{"compound": "diffusion of the Al vacancy along the Σ5 (310)[001] symmetric tilt grain boundary in CsCl-type IrAl", "method": "PBEsol", "remark": "not checked against measurements", "segregation energy from the same defect in bulk IrAl (negative if bound) [eV]": 0.32}